First-principles data

| Formula | Space group | System | Functional | Isotropic hyperfine parameter a for ¹⁷O [MHz] | A_dip(¹⁷O) (A∥ = A_iso + 2A_dip) [MHz] | Quadrupolar coupling constant χ of oxygen-17 [MHz] | Integrated spin magnetization in the atom's Voronoi volume [electrons] |
|---|---|---|---|---|---|---|---|
| ordered Hf₀.₅Zr₀.₅O₂ | Pc, #7 | Ga_Hf-V_O, polar orthorhombic phase, Hf and Zr in alternate (001) planes, charge -2, spin 1/2, on the O site with 2 Hf and 1 Zr at a mean 2.11 Å, about C1 symmetry, nucleus: O with 1 Hf at 2.02 Å and 2 Zr at 2.03 to 2.11 Å, 5.68 Å from the atom with the most spin | DD-PBE0 on HSE06 geometries | -11.6 | -1.37 | -0.94 | 0.020 |